DFT results

Q: What does LDA give for wurtzite AlN with Mg on 16.7% of the cation sites and Zr on 16.7% of the cation sites ((0001) film at 0% biaxial strain, one quasi-random Al32Mg8Zr8N48 cell) (remark: the same calculation in r2SCAN+rVV10 missed its lab check)?
A: The thickness-extensional coupling factor squared, k_t² is 20.9 %.

Q: What does HSE give for an adatom of Ge on free-standing puckered monolayer GeS (remark: an unsure charge correction; such values missed their lab check)?
A: The acceptor ionization energy (0/−) is 2.24 eV, the (0/−) CTL below the CBM is 0.22 eV, the CTL (0/-1) w.r.t. vacuum is -3.35 eV, the (−/2−) CTL above the VBM is 2.51 eV, the (−/2−) CTL below the CBM is -0.05 eV and the CTL (-1/-2) w.r.t. vacuum is -3.08 eV.